When monoclinic BaBiO3 (space group C2/m) is calculated with PBEsol, the formation energy is -1.9 eV per atom.